{"compound": "Ga1 In1 Se2 Te2 Zn1", "space_group": "P1", "method": "r²SCAN+rVV10", "splitting of the top two valence bands [eV]": 0.04}
{"compound": "Nb6VCr intermetallic", "space_group": "I4/mmm", "method": "DFT (r2SCAN)", "average Nb Bader charge [e]": 0.03, "average V Bader charge [e]": 0.20, "average Cr Bader charge [e]": -0.36}
{"compound": "NbNiRuGa intermetallic", "space_group": "I-4m2", "method": "DFT (r2SCAN)", "average Nb Bader charge [e]": 1.20, "average Ni Bader charge [e]": -0.39, "average Ru Bader charge [e]": -0.90, "average Ga Bader charge [e]": 0.08}
{"compound": "LuCu2O4 (lutetium copper oxide)", "space_group": "C2/c", "method": "DFT (r2SCAN)", "second-order elastic constant C44 [GPa]": 68.4, "second-order elastic constant C55 [GPa]": 80.9, "second-order elastic constant C66 [GPa]": 75.1, "second-order elastic constant C15 [GPa]": -33.1, "second-order elastic constant C25 [GPa]": -3.3, "second-order elastic constant C35 [GPa]": 21.5}